BEEF-vdW on rescaled rev-vdW-DF2 geometries gives P-substituted Ti5Si3(0001) (one Si replaced in the terminating Si/Ti plane) (remark: the same calculation in rev-vdW-DF2 missed its lab check on pure metals) a substitutional incorporation energy (P source: gaseous PH3 minus 3/2 H2, Si sink: crystalline Si) of -1.67 eV and an energy of segregation from the corresponding site 5.1 Å deep to this site (negative if favorable) of -0.55 eV. harmonic transition-state theory on rev-vdW-DF2 predicts that Ru–C2H4 bond cleavage in adsorbed Ru(C2H4), giving Ru* + C2H4*, on Ru(10-15) (remark: this method missed its lab check on barriers; no saddle was found on the path) has a log10(k_f/s⁻¹) at 200 °C of 10.9, a log10(k_f/s⁻¹) at 300 °C of 11.4, a log10(k_f/s⁻¹) at 400 °C of 11.7 and a log10 of the reverse rate constant in s⁻¹ at 300 °C, per site at unit coverages of 11.0. LAK on r²SCAN geometries predicts that an O atom (bonded to 2 In and 1 Ga; 3.82 Å from the defect) at an O vacancy holding two H (charge +2; as one H on metal and a hydroxyl; the missing O was bonded to 1 In, 1 Ga and 1 Zn; nearest metals Zn at 1.9 Å, In at 2.1 Å, Ga at 2.7 Å, Zn at 3.4 Å and Zn at 3.4 Å) in low-density non-crystalline InGaZnO4 (mass density 5.53 g/cm³) (remark: such values missed their lab check; a learned potential made the glass) has a C_Q(¹⁷O) of 3.45 MHz. HSE06 hybrid DFT gives tetragonal (P42/nmc) ZrO2 with Sc on 6.25% of the cation sites and V on 6.25% of the cation sites (stress-free, one quasi-random Zr28Sc2V2O64 cell) (remark: not checked against measurements; the tetragonal cell is distorted, and is tetragonal only on average) a theoretical electronic band gap (counting any defect levels) of 4.3 eV.